Calculated properties

Hf$_{3}$VN$_{4}$ (space group P4/mmm, tetragonal) by DFT (PBEsol) => lowest zone-center optical phonon frequency (negative if imaginary) 94.98 cm^-1
BeZnS2 (space group P3m1), +3% uniaxial strain along [0001] by DFT (PBEsol) (remark: doubtful) => electron effective mass 0.49 m0